Simulation summary

With DD-PBE0 on HSE06 geometries, we obtain for the manganese-tin pair (Mn<sub>Ga</sub>–Sn<sub>Ga</sub>) in alpha-gallium(III) nitride (charge 0, spin 5/2, about C1 symmetry, nucleus: Ga with 4 N at 1.90 to 1.96 Å, 3.14 Å from the atom with the most spin) a ⁶⁹Ga nuclear quadrupole coupling eQV_zz/h of -11.7 MHz and a ∫(ρ↑ − ρ↓) dV over the atom's Voronoi cell of 0.011 electrons.